Task: estimate the r2SCAN, against HSE06's band edges result for Cu on Ga's site in GaTaO4 (space group Pnc2).
Answer: donor ionization energy 4.43 eV, defect acceptor level above the valence band edge 2.06 eV and energy separation between the deepest defect level and the nearest band edge 2.06 eV